Simulation summary

## wurtzite AlN co-doped with Mg (4.17% of cation sites) and Zr (4.17% of cation sites), zero stress, one Al44Mg2Zr2N48 special quasirandom structure (SQS)
LDA results
low-frequency dielectric constant for E ⊥ c, clamped cell: 8.45
static dielectric constant parallel to c at constant strain, ε_∥^S: 10.41

## wurtzite GaN with Sc on 58.3% of the cation sites, stress-free, one quasi-random Sc28Ga20N48 cell
PBEsol results
remark: not checked against measurements
low-frequency dielectric constant for E ⊥ c, clamped cell: 12.25
static dielectric constant parallel to c at constant strain, ε_∥^S: 23.59

## wurtzite Ga0.75Sc0.25N containing 4.17 at.% lutetium relative to total cations, zero stress, one Ga34Sc12Lu2N48 special quasirandom structure (SQS)
LDA results
remark: not checked against measurements
low-frequency dielectric constant for E ⊥ c, clamped cell: 10.80
static dielectric constant parallel to c at constant strain, ε_∥^S: 13.21

## wurtzite AlN containing 33.3 at.% yttrium relative to total cations, (0001) epitaxial film, +1% biaxial strain, alloy modeled by one Al32Y16N48 SQS
LDA results
remark: not checked against measurements
low-frequency dielectric constant for E ⊥ c, clamped cell: 10.84
static dielectric constant parallel to c at constant strain, ε_∥^S: 14.83

## wurtzite GaN with Mg on 8.33% of the cation sites and Zr on 8.33% of the cation sites, stress-free, one quasi-random Ga40Mg4Zr4N48 cell
LDA results
remark: not checked against measurements
low-frequency dielectric constant for E ⊥ c, clamped cell: 10.40
static dielectric constant parallel to c at constant strain, ε_∥^S: 12.68

## wurtzite AlN co-doped with Mg (16.7% of cation sites) and Zr (16.7% of cation sites), (0001) epitaxial film, 0% biaxial strain, alloy modeled by one Al32Mg8Zr8N48 SQS
r²SCAN+rVV10 results
remark: not checked against measurements
low-frequency dielectric constant for E ⊥ c, clamped cell: 9.45
static dielectric constant parallel to c at constant strain, ε_∥^S: 12.79

## wurtzite ZnO containing 8.33 at.% calcium relative to total cations, (0001) epitaxial film, -2% biaxial strain, alloy modeled by one Zn44Ca4O48 SQS
r²SCAN+rVV10 results
remark: not checked against measurements
low-frequency dielectric constant for E ⊥ c, clamped cell: 8.32
static dielectric constant parallel to c at constant strain, ε_∥^S: 9.08

## wurtzite GaN with Zn on 25% of the cation sites and Zr on 25% of the cation sites, stress-free, one quasi-random Ga24Zn12Zr12N48 cell
LDA results
remark: not checked against measurements
low-frequency dielectric constant for E ⊥ c, clamped cell: 12.38
static dielectric constant parallel to c at constant strain, ε_∥^S: 22.99

## Se-doped wurtzite ZnO (2.08% anion substitution), Zn48O47Se periodic cell, no epitaxial constraint, relaxed lattice
r2SCAN results
remark: not checked against measurements
low-frequency dielectric constant for E ⊥ c, clamped cell: 8.99
static dielectric constant parallel to c at constant strain, ε_∥^S: 9.89

## wurtzite AlN containing 16.7 at.% gadolinium relative to total cations, (0001) epitaxial film, +3% biaxial strain, alloy modeled by one Al40Gd8N48 SQS
r²SCAN+rVV10 results
remark: not checked against measurements
low-frequency dielectric constant for E ⊥ c, clamped cell: 9.99
static dielectric constant parallel to c at constant strain, ε_∥^S: 12.22

## wurtzite Al0.75Sc0.25N with Ti on 8.33% of the cation sites and C on 8.33% of the anion sites, zero stress, one Al32Sc12Ti4C4N44 special quasirandom structure (SQS)
HSE06 results
low-frequency dielectric constant for E ⊥ c, clamped cell: 9.90
static dielectric constant parallel to c at constant strain, ε_∥^S: 14.44

## wurtzite GaN with Mg on 16.7% of the cation sites and Si on 16.7% of the cation sites, stress-free, one quasi-random Ga32Mg8Si8N48 cell
HSE06 results
remark: not checked against measurements
low-frequency dielectric constant for E ⊥ c, clamped cell: 9.28
static dielectric constant parallel to c at constant strain, ε_∥^S: 10.28